r2SCAN+rVV10 run on ZrO2(-111) (monoclinic, hydroxylated, bridging OH at 4.5 nm⁻²), surface O atom (bonded to 3 Zr, and to Hf of the adsorbate; 1.2 Å below the adsorbate-free surface's top heavy atom) beside the adsorbed product of the step O-HfCl3* + H2O → O-HfCl2(OH)* + HCl (earlier: HfCl4 binds at O-H and loses Cl as HCl), coverage 0.75 per nm² (remark: the product may have lower forms) finished: shortest O-Zr bond distance = 2.20 angstrom, longest O–Zr bond length = 2.31 angstrom, O–Hf bond length to the adsorbate = 2.15 angstrom